Calculated properties

Crystal, Symmetry, Case, Theory, Remark, Result
amorphous oxide with a metal composition of In:Ga:Zn = 10:1:1, -, "O atom (neighbours Zn at 2.05 Å (which has 4 O), In at 2.21 Å (5 O), In at 2.22 Å (5 O), In at 2.27 Å (5 O); 1.64 Å from the defect) at an O vacancy (charge +2; the missing O was bonded to 2 In and 1 Zn; nearest metals Zn at 1.9 Å, In at 2.2 Å, In at 2.3 Å, In at 3.2 Å and In at 3.5 Å)", r2SCAN ΔSCF, "not checked against measurements; a learned potential made the glass; without the cell's charged background, about 0.2 eV higher per unit of positive charge", O 1s core-level shift (CLS) from the mean O binding energy in the pristine film 0.59 eV
a Si vacancy near the interface of HfO2 on Si(001), -, "1.7 Å into the Si from interface 1, the upper (001) face of Si against HfO2, at a site bonded to 4 Si", HISS, one site in one model; the defect moves or rebonds away from this site; includes a wider rearrangement of the stack; the carrier is trapped on other atoms nearby; not converged with the cell's size; the same calculation in HSE06 missed its lab check, U_eff = E(q+1) + E(q−1) − 2E(q) at q = -1 -0.25 eV
oxidation by aqueous HO₂⁻ of the Ge–Ge bond in germanium modeled as a Ge(OH)F₂–GeH₃ cluster, -, "explicit solvation by 3 extra waters, 1 molar etchant, oxidation in more than one elementary step", B3LYP-D4/C-PCM, "this method missed its lab check; B3LYP-D4 and ωB97M-V disagree, so the saddle may be misplaced; ωB97M-V's barriers for Ge and SiGe are far above those from measured etch rates", Gibbs energy change at 25 °C on going from the structure at the foot of the ωB97M-V barrier to the one at its top 44.3 kJ mol⁻¹
gaseous Ti(CH2tBu)Cl3⁺, -, "doublet, cation of: trichloro(neopentyl)titanium", ωB97X-D3(BJ), the ion is at best metastable, stockholder (Hirshfeld) charge on Ti 0.50 e; Hirshfeld charge on the neopentyl ligand 0.54 e; Hirshfeld charge on each Cl atom -0.01 e; unpaired spin population on titanium from Hirshfeld analysis 0.30; Hirshfeld spin population on the neopentyl ligand 0.72; spin population (Hirshfeld) of each chlorine atom -0.01
amorphous oxide with a metal composition of In:Ga:Zn = 2:1:2, -, "Ga atom (with a share of the trapped electrons; neighbours O at 1.86, 1.95 and 1.98 Å; nearest metal In at 2.62 Å; 1.84 Å from the defect) at an O vacancy holding one H (charge -1; as H on metal; the missing O was bonded to 3 In and 1 Ga; nearest metals Ga at 1.8 Å, In at 2.2 Å, In at 2.4 Å, In at 2.5 Å and Ga at 3.4 Å)", DFT-r2SCAN, "such values missed their lab check; a learned potential made the glass; it may ionize in a larger cell; metals trap two of the electrons, and in HSE06 such forms are almost never as stable as charge +1", ⁷¹Ga QCC (C_Q) -26.0 MHz; EFG tensor asymmetry 0.39
isolated W adatom on Al(111) with 25% Ta in the top layer, -, -, r2SCAN+rVV10, "this method missed its lab check on metal adatoms; the adatom is metastable, as it's lower once it enters or rearranges the surface; the added element's arrangement is assumed", adatom binding energy relative to the free atom (negative = bound) -4.054 eV
"hydroxylated α-Al2O3(0001), with 5.1 terminal OH and 5.1 bridging OH per nm²", -, "band of the bend of OH bonded to three Al (mixed with the antisymmetric Al-O stretch of OH bonded to three Al; the lower in wavenumber of 2 such; 7 modes per cell), 1.4 nm² cell", DFT-PBEsol, "not checked against measurements; rough, from few k-points", IR intensity per cell summed over both in-plane directions 2400 km/mol
MoO2I2 adsorbed on Mo/Si-terminated tetragonal MoSi2(110), -, -, r2SCAN+rVV10//rev-vdW-DF2, the same calculation in rev-vdW-DF2 missed its lab check, "adsorption energy ΔE_ads (exothermic negative) -4.61 eV; formation energy relative to Mo(s), HI(g), H₂O(g) and H₂(g) -5.02 eV"
A-type La₂O₃, -, "(Va_{O}–F_{O}) defect complex, charge -2, spin 3/2, on the O site with 6 La at a mean 2.73 Å and the O site with 4 La at a mean 2.39 Å, about Cs symmetry, nucleus: La with 6 O at 2.31 to 2.73 Å and 1 F at 2.96 Å, 3.83 Å from the atom with the most spin", DFT-HSE06, the ground state is unsure, ∫(ρ↑ − ρ↓) dV over the atom's Voronoi cell 0.165 electrons; local s-channel spin population (PAW-sphere projection) 0.005 electrons; N_p↑ − N_p↓ in the atom's PAW sphere 0.011 electrons; atomic d spin population ρ_d (PAW sphere) 0.042 electrons; f-projected spin magnetization within the atom's PAW sphere 0.016 electrons
TaSi2, P6222, "O trapped at a vacancy of Ta, O next to 3 Si, including the vacancy's formation, O taken from O2 gas, removed Ta referred to the pure element", PBEsol on rescaled r2SCAN geometries, not checked against measurements, energy of solution ΔE_sol (ZPE not included) 1.40 eV; solution energy including r2SCAN zero-point energy 1.43 eV
low-density a-InGaZnO₄ (ρ = 5.53 g/cm³), -, "O atom (neighbours Ga at 1.81 Å (which has 4 O), Ga at 1.83 Å (4 O), In at 2.26 Å (3 O); 2.77 Å from the defect) at an O vacancy with one H 2.5 Å away (charge -1; as H on metal; the missing O was bonded to 4 In; the metals nearest to the vacant site are In at 1.9 Å, In at 2.0 Å, In at 2.5 Å, In at 2.7 Å and Ga at 3.6 Å)", LAK on r2SCAN geometries, "such values missed their lab check; a learned potential made the glass; metals trap two of the electrons, and in HSE06 such forms are almost never as stable as charge +1; includes a lasting rearrangement of the glass", C_Q(¹⁷O) 5.32 MHz; EFG tensor asymmetry 0.44
wurtzite AlN, "P6₃mc, No. 186", "(Va_{N}–Li_{Al}) defect complex, charge +2, spin 1/2, about Cs symmetry, nucleus: Al with 4 N at 1.89 to 1.90 Å, 2.87 Å from the atom with the most spin", DFT-HSE06, the isotropic part lacks core polarization, principal ²⁷Al hyperfine coupling of smallest magnitude 7.68 MHz; intermediate-magnitude principal value of the ²⁷Al hyperfine tensor 7.68 MHz; aluminum-27 A-tensor principal value with the largest magnitude 8.97 MHz
amorphous In-Ga-O with In:Ga = 1:5, -, "O atom (bonded to 1 In and 2 Ga; 2.87 Å from the defect) at an O vacancy (charge 0; the missing O was bonded to 3 Ga; nearest metals Ga at 1.5 Å, Ga at 1.6 Å, Ga at 2.3 Å, In at 3.5 Å and Ga at 3.7 Å)", HSE06 on r2SCAN geometries, such values missed their lab check; a learned potential made the glass, C_Q(¹⁷O) 5.55 MHz
sinoite (Si₂N₂O), -, "point defect Ni_{Si}, charge -1, spin 3/2, about C1 symmetry, nucleus: O with 2 Si at 1.62 to 1.63 Å, 4.33 Å from the atom with the most spin", r2SCAN on HSE06 geometries, in a test radical the isotropic part was over 25% off the all-electron value, isotropic hyperfine parameter a for ¹⁷O -1.04 MHz; A_dip(¹⁷O) (A∥ = A_iso + 2A_dip) -0.54 MHz
ordered Hf₀.₅Zr₀.₅O₂, "Pc, No. 7", "(La_{Zr}–F_{O}) defect complex, spin-1/2 center of approximate C1 symmetry in the +1 charge state, on the O site bonded to 2 Hf and 1 Zr (mean bond length 2.11 Å), polar o-phase, Hf and Zr ordered on alternate (001) planes", DD-PBE0 on HSE06 geometries, "a lower, rearranged state exists", integrated spin density summed over all F sites 0.00 electrons; integrated spin density summed over all Hf sites 0.00 electrons; integrated spin density summed over all La sites 0.03 electrons; integrated spin density summed over all O sites 0.99 electrons; integrated spin density summed over all Zr sites -0.02 electrons
amorphous oxide with a metal composition of In:Ga:Zn = 3:2:1, -, "O atom (bonded to 3 In and 1 Ga at 1.83 to 2.64 Å), pristine, quenched model 3", DFT-r2SCAN, such values missed their lab check; a learned potential made the glass, C_Q(¹⁷O) 2.93 MHz; EFG tensor asymmetry 0.34
α-cristobalite SiO2(101) with 4.9 single silanols per nm², -, "band of the rock of CH3 bonded to Si (the highest in wavenumber of 3 such; 3 modes per cell) at the reacting site before the step O-SiMe3* + SiH2(NEt2)2 → O-SiH2(NEt2)* + SiMe3(NEt2) (earlier: SiMe3(NMe2) binds at O-H and loses NMe2 as HNMe2), 1.6 nm² cell", r2SCAN+rVV10, such values missed their lab check in r2SCAN+rVV10, "lower end of the band's harmonic frequency range 852 cm⁻¹; upper end of the band's harmonic frequency range 875 cm⁻¹; ν̃_harm (E ⊥ surface) 873 cm⁻¹; band position (harmonic, electric vector parallel to the surface) 857 cm⁻¹"
the reaction Ir(CH2CHCH2)3* → Ir(CH2CHCH2)2* + CH2CHCH2* on Ir(111) precovered with 5.6 NH per nm², -, 1.61 nm² cell, harmonic transition-state theory on RPBE//rev-vdW-DF2, "the layer has a lower arrangement that the search missed; the search may have missed a lower arrangement of the layer; no saddle, and the path may rise further; may be too fast, as any rise to the separated fragments isn't counted; the reactant is unbound in this method, so this means little", base-10 logarithm of the forward reaction rate constant in s⁻¹ at 200 °C -1.2; base-10 logarithm of the forward reaction rate constant in s⁻¹ at 300 °C 1.1; base-10 logarithm of the forward reaction rate constant in s⁻¹ at 400 °C 2.7
Ga migration along the Σ5 (210)[001] symmetric tilt grain boundary in fcc Cu, -, -, DFT-r2SCAN, this method missed its lab check; may depend on the cell's width, "activation energy in the easiest direction minus the bulk value -1.04 eV; segregation-corrected activation energy difference, Q_gb + E_seg − Q_bulk (easiest direction) -1.23 eV"
amorphous In-Zn-O with In:Zn = 2:1, -, "O atom (bonded to 2 In and 2 Zn; 3.15 Å from the defect) at interstitial H (charge -1; as H on metal; nearest metals Zn at 1.7 Å, In at 2.0 Å, Zn at 2.5 Å, In at 3.1 Å and In at 3.3 Å)", HSE06 on r2SCAN geometries, such values missed their lab check; a learned potential made the glass; usually not the lowest form at this charge; includes a lasting rearrangement of the glass, C_Q(¹⁷O) 2.61 MHz
monoclinic HfO₂, "P2₁/c, No. 14", "(W_{Hf}–La_{Hf}) defect complex, charge +2, spin 1/2, about C1 symmetry, nucleus: Hf with 7 O at 2.01 to 2.24 Å, 2.22 Å from the atom with the most spin", PBEsol on HSE06 geometries, the isotropic part lacks core polarization, ¹⁷⁷Hf isotropic hyperfine parameter a_iso -7.65 MHz; ¹⁷⁷Hf anisotropic hyperfine parameter b (A∥ = a + 2b) -0.33 MHz
molecule of O₂ occupying an interstice in an amorphous oxide of Ga and Zn in the atomic ratio 1:5, -, -, HISS, a learned potential made the glass; not checked against measurements; it may sooner change its charge at most sites; a lower hop is often missed; one hop doesn't show how mobile it is, standard deviation of the lowest single-hop O₂ migration barrier over void-adjacent sites in charge state 0 0.54 eV
ligand dissociation step Al(CH₃CH(CH₂)CH₃)(CH₂CHCH₂)_ads → Al(CH₃CH(CH₂)CH₃)_ads + CH₂CHCH₂_ads on the Al-terminated Ni₂Al₃(101̄1) slab, -, -, rev-vdW-DF2, this method puts whole depositions too far uphill, ΔE_rxn (species adsorbed separately) -0.64 eV
MgZn7Se8, F-43m, "Ta on Mg's site, an ordered alloy", G₀W₀@r2SCAN + r2SCAN relaxation energies, "spin-orbit coupling matters here, and is left out; less sure for a partly filled d or f shell; an unsure finite-size correction; the host's gap may be too narrow; not converged with the cell's size; not checked against measurements", E(3+/2+) - E_VBM 0.88 eV